DFT results

At the rev-vdW-DF2 level, Si on the Bi site (site 2 of 3) in tetragonal La₂RhBi₄ (P4̄m2, tetragonal) (substitution level 1/16) shows a substitution energy of 1.30 eV. At the BEEF-vdW level, a (100) surface slab of Mg₂Ir₃Zn₆ (with a thickness of about 9 Å, orientation given in the ordered crystal's own axes) shows a work function of 4.15 eV. According to PET-OMat-S (machine-learned potential), monoclinic Fe₃CuSb₄Te₄ (Pm, monoclinic) (remark: not the ground state) has a bulk modulus of 37 GPa. According to PET-MAD-S 1.6 (machine-learned potential), monoclinic MgIrP (P2₁/c, monoclinic) has a bulk modulus of 117 GPa. According to DFT (PBEsol), the (010) surface of PtAg (Pmmn) (4.7 Å film) has a calculated band gap of 0.00 eV. At the DFT (r2SCAN) level, a neutral missing Cd atom in tetragonal ordered Cd₀.₅Zn₀.₅O (I4̄2d, tetragonal) (32 atoms/cell) shows a mean outward shift of the defect site's first shell of neighbours of 0.205 Å and a largest shift of a host atom of 0.213 Å. At the r2SCAN+D3(BJ) level, B on the Al site (site 2 of 4) in monoclinic InGaAl₄As₆ (Pm, monoclinic) (substitution level 1/16) (remark: doubtful: it includes the strain energy of another functional's geometry) shows a substitution energy of 2.19 eV. At the vdW-DF-cx level, a two-dimensional structure of monoclinic InRhBr₆ (C2, monoclinic) (1-layer slab) shows a hole mass (harmonic mean over directions) of 4.956 m_e.